formula, symmetry, method, remark, energy relative to the P2/c ordering [meV per atom]
HgIn4Te3, Fmmm, r²SCAN, doubtful, 54.63
InNbO4, P21212, BEEF-vdW, doubtful: it includes the strain energy of another functional's geometry, 85.84
PtMoO4, Pnc2, DFT-LDA, doubtful: it includes the strain energy of another functional's geometry, 75.14
GaTaO4 (gallium tantalate), P21212, AM05, doubtful: it includes the strain energy of another functional's geometry, 44.83
InTaO4 (indium tantalate), Pnc2, RPA@r²SCAN, -, 25.72
ZnWO4 (zinc tungstate), P1, GGA-PBEsol, -, 101.5
CaCuAuSn2, Cm, SOGGA, doubtful: it includes the strain energy of another functional's geometry, -1.829
S4TaV, Pnc2, HSE, doubtful: it includes the strain energy of another functional's geometry, 6.430